1. ZnSiO3 ilmenite: B1WC computed largest energy gap near the Fermi level 5.638 eV, computed energy gap between occupied and unoccupied states 5.638 eV